compound & symmetry & case & functional & result \\
\hline
intermetallic V$_{2}$Ru & #139 & Fe$_\text{Ru}$, 1 in 9 & r²SCAN+rVV10 & mean density of states in a window of roughly ±0.4 eV centred on E$_{F}$ 0.777 states/eV per atom \\
Fe$_{6}$In$_{2}$B (iron indium boride) & #189 & - & r2SCAN & average volume per atom 13.5 Å³/atom \\